formula	space group	system	functional	remark	γ_surf [J/m2]
Nb5Se4	I4/m	(110) surface plane, 7.0 Å film	PET-OMat-S (machine-learned potential)	-	0.51
RuO2 (ruthenium(IV) oxide)	C2/m	(100) surface plane, 6.9 Å film	r²SCAN	-	1.29
Mo6W5Ta	Immm	(001) surface plane, 6.7 Å film	r2SCAN+SOC	doubtful: it includes the strain energy of another functional's geometry	3.38
Zr2Hf6N	Fm-3m	(111) surface plane, 15.4 Å film	r²SCAN	-	1.89